Calculations on Cs4Sn3PbSb4 (P3m1) with SevenNet-0 (machine-learned potential) (remark: without LO-TO splitting) yield a top zone-centre optical mode of 130 cm-1. With DFT-LDA, we obtain for LaInS2 (R-3m) a calculated minimum direct energy gap of 0.170 eV.